DFT results

a shorted FeCAP made of (111)-oriented Pca21 Hf$_{0.5}$Zr$_{0.5}$O$_{2}$ and Ru(0001) electrodes (6 cation planes thick, ordered alloy, hcp Ru strained to fit the film, abrupt single-domain model, polarization counted from cubic fluorite, polarized from bottom to top, with one added H atom in the top electrode, one per 45 Å², neutral cell) was studied in RPBE on r2SCAN+rVV10 geometries (remark: not checked against measurements), where its formation energy of the added H (relative to H2 at 0 K, uncorrected) equals 0.39 eV.